Simulation summary

We ran PBEsol on an anatase cell of 8 TiO$_{2}$ units with 1 of its titanium atoms replaced by tellurium (stress-free, space group Cm, the ideal anatase cell's axes a ≤ b) (remark: the same calculation in r2SCAN+rVV10 missed its lab check; functionals disagree on whether it's polar; the cell is polar, so this may be a frozen ferroelectric's response; the gap is narrow, which makes responses unsure) and found that its soft-mode fraction of the ionic dielectric constant along a is 0.12, its ratio of the soft-mode dielectric strength to the ionic permittivity along b is 0.14 and its fractional soft-mode contribution to ε$_{ion}$ along c is 0.13.
When BaSnO$_{3}$ (perovskite) ((001) film at +3% biaxial strain, space group Fmmm, pseudocubic axes a ≤ b) is calculated with LDA (remark: the same calculation in r2SCAN+rVV10 missed its lab check; its symmetry isn't settled; the gap is narrow, which makes responses unsure; r2SCAN+rVV10 missed a lab check of how strain shifts anatase's soft mode), the soft-mode fraction of the ionic dielectric constant along a is 0.34, the ratio of the soft-mode dielectric strength to the ionic permittivity along b is 0.37 and the fractional soft-mode contribution to ε$_{ion}$ along c is 0.44.